First-principles data

## monoclinic Ba₃Al₂Ge₂ (C2/m)
r2SCAN results
per-atom electron population of the occupied Ba(5p) states: 6.0
centre of gravity of the occupied Ba 5p states with respect to the Fermi energy: -13.93 eV
per-atom electron population of the occupied Al(3p) states: 2.6
centre of gravity of the occupied Al 3p states with respect to the Fermi energy: -2.11 eV
per-atom electron population of the occupied Ge(4s) states: 1.6
centre of gravity of the occupied Ge 4s states with respect to the Fermi energy: -7.98 eV

## orthorhombic TaV₅Ru₆ (Cmmm)
r2SCAN results
ΔEf: -0.3 eV atom⁻¹

## orthorhombic Fe₇Ge₄ (Cmcm)
r2SCAN with spin–orbit coupling results
spin magnetization: 1.03 T

## elpasolite Cs2NaYBr6 (Fm-3m)
r2SCAN+rVV10 results
average Bader volume of Cs: 40.8 Å^3
average Bader volume of Na: 8.8 Å^3
average Bader volume of Y: 14.3 Å^3
average Bader volume of Br: 41.2 Å^3

## orthorhombic Ta₂V₃Mo₃ (Immm)
r2SCAN results
Ta 5d projected DOS at the Fermi level (states/eV per Ta atom): 0.76
V 3d projected DOS at the Fermi level (states/eV per V atom): 0.93
Mo 4d projected DOS at the Fermi level (states/eV per Mo atom): 0.63

## Cr3O4 (I41/amd)
r2SCAN+U results
me*: 1.40 m₀

## Sc3Pd4Ga (P4/mmm)
r2SCAN results
R at λ = 450 nm: 31 %
R at λ = 550 nm: 36 %
R at λ = 633 nm: 55 %
R at λ = 650 nm: 61 %

## monoclinic Zr₂NiP (P2₁/m)
r2SCAN results
unscreened free-electron (Drude) plasma energy: 3.10 eV
minimum Drude plasma frequency over polarization directions: 2.02 eV
lowest plasmon excitation energy: 18.09 eV
solar absorptivity of the opaque material: 49 %
T_lum (film thickness 10 nm): 32 %
width of the energy range where the principal components of Re ε differ in sign: 0.00 eV

## tetragonal CaVRh₂ (P4/mmm)
r2SCAN results
V atomic magnetic moment μ(V): 0.64 Bohr magnetons

## YSc2Au4Si4 (Immm)
r2SCAN results
unscreened free-electron (Drude) plasma energy: 2.78 eV
minimum Drude plasma frequency over polarization directions: 1.96 eV
lowest plasmon excitation energy: 15.45 eV
solar absorptivity of the opaque material: 48 %
T_lum (film thickness 10 nm): 20 %
width of the energy range where the principal components of Re ε differ in sign: 0.00 eV

## tetragonal Hf₂MoPt (P4/mmm)
r2SCAN results
remark: metallic, and in good metals electrons carry most of the heat
electronic heat conductivity λe at room temperature by the Wiedemann–Franz–Lorenz law: 43 W/m·K
K/μ: 2.77
compressional wave velocity: 4.27 km s⁻¹
transverse wave speed cT: 2.11 km s⁻¹
average speed of sound: 2.37 km s⁻¹
Debye temperature (ΘD): 269 K
lower limit of lattice thermal conductivity: 0.69 W/m·K

## tetragonal Hf₄NbN₅ (I4/m)
r2SCAN results
average volume per atom: 11 Å3/atom